Calculated properties

Q: What does r2SCAN give for brittle cleavage along a (111) sheet of V solutes occupying Ir lattice sites in cubic iridium (Ir) (space group Fm-3m) (3.91 V per nm² or 1 per 4 primitive cells of the plane, neutral cell, cut between atomic planes 2.22 Å apart) (remark: not checked against measurements)?
A: The change in work of separation per V solute atom vs. the undoped crystal, without surface relaxation is 0.66 eV, the ideal cleavage strength (rigid separation) is 44.0 GPa and the change in peak cohesive stress (σ_max − σ_max,pure)/σ_max,pure is 3.6 %.

Task: estimate the r²SCAN+rVV10 result for a single Os adatom on clean TaC(100) (remark: this method missed its lab check on metal adatoms).
Answer: adatom adsorption energy, E_ads = E(slab+atom) − E(slab) − E(atom) -5.331 eV